Computed values

r2SCAN+rVV10 gives Sn₅Sb₄Se (space group I4/mmm) a width of the energy range where the principal components of Re ε differ in sign of 0.00 eV and an average interband dielectric loss factor ε″ over the 800–2500 nm band of 56.
r2SCAN gives ScMg₂Ag₂ (space group Cmmm) a width of the energy range where the principal components of Re ε differ in sign of 0.00 eV and an average interband dielectric loss factor ε″ over the 800–2500 nm band of 35.
r2SCAN gives PdInGa₃ (space group P2₁/m) a width of the energy range where the principal components of Re ε differ in sign of 0.00 eV and an average interband dielectric loss factor ε″ over the 800–2500 nm band of 69.
r2SCAN+rVV10 gives ordered YTe₀.₇₅Se₀.₂₅ (space group R3̄m) a width of the energy range where the principal components of Re ε differ in sign of 0.14 eV and an average interband dielectric loss factor ε″ over the 800–2500 nm band of 20.
r2SCAN predicts that Ni₃Sb₂ (space group Ibam) has a width of the energy range where the principal components of Re ε differ in sign of 0.00 eV and an average interband dielectric loss factor ε″ over the 800–2500 nm band of 47.
r2SCAN gives YMg₅Sn₆ (space group C2/m) a width of the energy range where the principal components of Re ε differ in sign of 0.00 eV and an average interband dielectric loss factor ε″ over the 800–2500 nm band of 42.
r2SCAN gives HfTi₂Pd (space group P4mm) a width of the energy range where the principal components of Re ε differ in sign of 0.00 eV and an average interband dielectric loss factor ε″ over the 800–2500 nm band of 49.
r2SCAN+rVV10 predicts that La₃Sb₂Se (space group P3̄m1) has a width of the energy range where the principal components of Re ε differ in sign of 0.00 eV and an average interband dielectric loss factor ε″ over the 800–2500 nm band of 2.2.
r2SCAN gives Sc₂Mg₃Ag₂Au (space group P4̄m2) a width of the energy range where the principal components of Re ε differ in sign of 0.00 eV and an average interband dielectric loss factor ε″ over the 800–2500 nm band of 36.
r2SCAN predicts that CaNi₆Zn₆ (space group Immm) has a width of the energy range where the principal components of Re ε differ in sign of 0.00 eV and an average interband dielectric loss factor ε″ over the 800–2500 nm band of 45.
r2SCAN gives ScZr₅ (space group Cmmm) a width of the energy range where the principal components of Re ε differ in sign of 0.00 eV and an average interband dielectric loss factor ε″ over the 800–2500 nm band of 39.
r2SCAN gives Ca₅Au₆In (space group Immm) a width of the energy range where the principal components of Re ε differ in sign of 0.00 eV and an average interband dielectric loss factor ε″ over the 800–2500 nm band of 44.
r2SCAN gives SrMg₃Al₈ (space group P3m1) a width of the energy range where the principal components of Re ε differ in sign of 0.00 eV and an average interband dielectric loss factor ε″ over the 800–2500 nm band of 84.
r2SCAN gives Ta₂Fe₃Rh (space group P6₃/mmc) a width of the energy range where the principal components of Re ε differ in sign of 0.00 eV and an average interband dielectric loss factor ε″ over the 800–2500 nm band of 64.
r2SCAN gives Sr₂Pd₃AuSn₄ (space group P4̄m2) a width of the energy range where the principal components of Re ε differ in sign of 0.00 eV and an average interband dielectric loss factor ε″ over the 800–2500 nm band of 34.
r2SCAN predicts that Sc2AgAu2Zn3 (space group P-4m2) has a width of the energy range where the principal components of Re ε differ in sign of 0.00 eV and an average interband dielectric loss factor ε″ over the 800–2500 nm band of 36.
r2SCAN gives Ti₃AuZn₂ (space group P4/mmm) a width of the energy range where the principal components of Re ε differ in sign of 0.00 eV and an average interband dielectric loss factor ε″ over the 800–2500 nm band of 29.
r2SCAN+rVV10 predicts that BiGe₂Te₄ (space group Cmcm) has a width of the energy range where the principal components of Re ε differ in sign of 0.00 eV and an average interband dielectric loss factor ε″ over the 800–2500 nm band of 40.
r2SCAN gives SrAu₅Ge₂ (space group Immm) a width of the energy range where the principal components of Re ε differ in sign of 0.00 eV and an average interband dielectric loss factor ε″ over the 800–2500 nm band of 30.
r2SCAN predicts that La₂YPd₄Sn₃ (space group P4̄m2) has a width of the energy range where the principal components of Re ε differ in sign of 0.00 eV and an average interband dielectric loss factor ε″ over the 800–2500 nm band of 33.
r2SCAN gives NiRhIr (space group I4mm) a width of the energy range where the principal components of Re ε differ in sign of 0.00 eV and an average interband dielectric loss factor ε″ over the 800–2500 nm band of 84.
r2SCAN gives CaMg₂Rh (space group Cmcm) a width of the energy range where the principal components of Re ε differ in sign of 0.00 eV and an average interband dielectric loss factor ε″ over the 800–2500 nm band of 37.
r2SCAN predicts that Ca₃Zn₃Al₈ (space group Immm) has a width of the energy range where the principal components of Re ε differ in sign of 0.00 eV and an average interband dielectric loss factor ε″ over the 800–2500 nm band of 45.
r2SCAN gives SrSiH (space group R3̄m) a width of the energy range where the principal components of Re ε differ in sign of 0.31 eV and an average interband dielectric loss factor ε″ over the 800–2500 nm band of 2.9.